Calculated properties

At the PBEsol on r2SCAN geometries level, C on O's site (1.4 Å outside the electrode's outer plane; nearest its centre are C at 0.0 Å, Si at 1.8 Å and Mo at 2.1 Å) in a stack of Mo(110)/a-SiO₂/Mo(110) MIM structure with 1.8 added oxygen atoms per nm² (remark: atoms' shifts narrowly missed their lab check; one small model of the interface; the stack has a lower, rebuilt form) shows an initial-state shift in the 3d binding energy of one molybdenum atom caused by the defect centered 3.7 Å away of -0.02 eV, an initial-state shift in the 3d binding energy of one molybdenum atom caused by the defect centered 3.8 Å away of 0.04 eV, an initial-state shift in the 1s binding energy of one oxygen atom caused by the defect centered 4.0 Å away of -0.07 eV and an initial-state shift in the 3d binding energy of one molybdenum atom caused by the defect centered 4.2 Å away of 0.00 eV.